Task: estimate the DFT (LDA) result for chalcopyrite MgN₂Si (biaxially strained by +2% in the (001) plane).
Answer: V/N 10.5 Å³/atom

Task: estimate the DFT-HSE06 result for Co3Si (space group P63/mmc) (+1.2% uniaxial strain along [0001]).
Answer: V/N 10.0 Å³/atom

Task: estimate the DFT-r2SCAN result for In2AlPSb2 (space group Imm2).
Answer: V/N 29.7 Å³/atom

Task: estimate the r2SCAN+D3(BJ) result for ZrS3 (space group P21/m) (+0.75% uniaxial strain along [100]).
Answer: V/N 20.9 Å³/atom

Task: estimate the DFT-PBEsol result for ORb₂S₂Zn₂ (space group C2/m).
Answer: V/N 21.5 Å³/atom

Q: What does DFT-HSE06 give for Ti3Mo2WB6 (space group C2)?
A: The V/N is 10.1 Å³/atom.

Q: What does HISS give for double half-Heusler InNi₂SbTi₂?
A: The V/N is 16.7 Å³/atom.

Q: What does DFT-r2SCAN give for C₃OTa₄ (space group Pm3̄m)?
A: The V/N is 11.1 Å³/atom.

Q: What does DFT-r2SCAN give for Pt₄TaV₃ (space group I4/mmm)?
A: The V/N is 14.6 Å³/atom.

Q: What does DFT-r2SCAN give for In3GaO6 (space group Cmc21) (at 12 GPa)?
A: The V/N is 11.3 Å³/atom.

Q: What does DFT-PBEsol give for ilmenite-type ZnSnO3 (space group R-3) (+1.5% biaxial strain in the (0001) plane)?
A: The V/N is 11.6 Å³/atom.

Task: estimate the DFT-HSE06 result for CuIr₂Zn (space group P4mm).
Answer: V/N 13.6 Å³/atom